DFT results

We ran PBE0-D3(BJ) on the gas-phase reaction SnCl3(NSi2H6) → SnCl3 + NSi2H6 (NSi2H6: disilylamido) (remark: not checked against measurements) and found that its bond dissociation enthalpy at 298 K is 309.8 kJ/mol and its reaction entropy at 298 K and 1 bar is 195 J/(mol K).